Simulation summary

Compound & Case & Method & Kinetic energy of the SiCl along the normal (at 9.72 fs) [eV] & Kinetic energy of the SiCl along the normal (at 20.2 fs) [eV] & Kinetic energy of the SiCl along the normal (at 33.85 fs) [eV] & Kinetic energy of the SiCl along the normal (at 50.62 fs) [eV] & Kinetic energy of the SiCl along the normal (at 69.29 fs) [eV] & Kinetic energy of the SiCl along the normal (at 91.63 fs) [eV] \\
\hline
clean Si(100)-p(2×2) buckled-dimer surface after addition of 6.8 Cl atoms per nm² & recoil ejection of SiCl from the surface, kick along the outward normal to the group SiCl as a whole, which has 3 Si-Si bonds to the surface and whose Si lies 1.94 Å below the highest atom, 1.18 nm² cell at 0 K, one trajectory after a recoil of 9.526 eV & r²SCAN molecular dynamics & 8.56 & 6.45 & 3.97 & 2.57 & 1.84 & 1.25 \\